DFT results

gaseous BCl2(NH2), name: aminodichloroborane by B2GP-PLYP-D3(BJ)//ωB97X-D3(BJ) (remark: not checked against measurements) => adiabatic ionization energy 10.56 eV
gaseous PF5, name: phosphorus pentafluoride by B2GP-PLYP-D3(BJ)//ωB97X-D3(BJ) (remark: not checked against measurements) => adiabatic ionization energy (the cation is in loosely held pieces) 12.95 eV, adiabatic electron affinity 0.95 eV, anion vertical detachment energy 3.21 eV